DFT results

When an adlayer of atomic Si on Ir(211) (1.09 nm² cell) is calculated with RPBE//rev-vdW-DF2 (remark: at best metastable in rev-vdW-DF2), the mean reaction energy per adsorbate for forming the adlayer from SiH4(g) and H2(g), at 16.4 nm⁻² is -0.72 eV.
We ran r2SCAN-D4//ωB97X-D3(BJ) on gaseous BMe (name: methylboron) and found that its adiabatic ionization energy is 8.35 eV.
When SiMe3(OH) adsorbed on β-Si3N4(0001) with 6.0 NH2 and 6.0 NH per nm² (molecularly adsorbed at 0.67 per nm²) is calculated with RPBE-D3//r2SCAN+rVV10 (remark: not checked against measurements), the E_ads (negative for stable adsorption) is -0.73 eV.
We ran r2SCAN+rVV10 on a 3-atom Ir cluster on TiN(111), with a full layer of O in the places of the next N, and H on one O in three (unreacted with the surface) (remark: this method missed its lab check; rests on an intact structure that is metastable against reacting with the surface; an idealized termination) and found that its energy of the heaped or upright form less the flat-lying form is -0.89 eV.